First-principles data

Y2AsBi (P4/mmm); SevenNet-0 (machine-learned potential); formation energy per atom -1.13 eV/atom
zinc metagermanate (Pnma); WC; calculated minimum direct band gap 1.992 eV
FeRuPt4Ni4 (P4mm), +1.5% biaxial strain in the (110) plane; LDA; average DOS within approximately ±0.2 eV of the Fermi level 1.477 states/eV per atom; spin polarization around the Fermi energy -33.73 %; maximum local spin moment 2.707 μB
Ba5As3 (P63/mcm), +4.5% biaxial strain in the (0001) plane, other dimensions held; PBEsol; average DOS within approximately ±0.4 eV of the Fermi level 0.528 states/eV per atom; E_strain 39.32 meV per atom; mean in-plane normal stress in the tension-positive convention 3.419 GPa
Pb₂HgSTe₂ (I4/mmm), P = 4.5 GPa; r2SCAN; length of lattice vector a 4.450 Å; cell parameter along the c axis 17.42 Å; theoretical density 8.688 g cm⁻³; average nearest-neighbor distance ⟨dNN⟩ 2.706 Å; ⟨d⟩ from the Hg site to its 6 NNs 3.019 Å
Ga5AlN3As3 (Cm); r2SCAN (remark: doubtful: it includes the strain energy of another functional's geometry); formation energy per atom -0.37 eV/atom
SnV₂S₆ (C2/m), ferromagnetic; r²SCAN+D3(BJ) (remark: doubtful: the average over energy may be far from the value at the Fermi level itself, and can even change the other way); average DOS within approximately ±0.4 eV of the Fermi level 0.372 states/eV per atom
AgNCO (P2₁/m), P = 3 GPa; GLLB-SC (remark: doubtful); mh* (harmonic average over directions) 1.624 m₀
GeHfO3 (P4mm); HLE17; median energy of optical excitations 6.891 eV
cubic perovskite RbHgF₃; r2SCAN; theoretical density 6.041 g cm⁻³; average nearest-neighbor distance ⟨dNN⟩ 2.464 Å; length of lattice vector a 4.552 Å; ⟨d⟩ from the Hg site to its 6 NNs 2.276 Å [experiment: a = 4.47 Å (cubic perovskite)]
ordered Hf₀.₅Ti₂.₅GaO (Amm2); MACE-MPA-0 (machine-learned potential) (remark: without LO-TO splitting); top zone-centre optical mode 428 1/cm
MgBe₃Se₄ (P4̄3m), +3% isotropic strain within the (001) plane; HSE06; theoretical density 3.857 g cm⁻³; average nearest-neighbor distance ⟨dNN⟩ 2.315 Å; shortest bond length from Be to its first coordination sphere 2.283 Å; longest Be bond length in the first coordination shell 2.301 Å; out-of-plane strain ε⊥ for the (001) orientation -2.988 %
PbMn₂F₆ (P3̄1m); HSE06; maximum local spin moment 4.642 μB
Co2SiGe (P21); r2SCAN; average volume per atom 11.3 Å³ per atom
WIrCu₄ (F4̄3m); PET-OMAD-S (machine-learned potential) (remark: without LO-TO splitting); top zone-centre optical mode 425 1/cm
In₂Ga₅PAs₆ (R3m); LDA (remark: doubtful: it includes the strain energy of another functional's geometry); formation energy per atom -0.27 eV/atom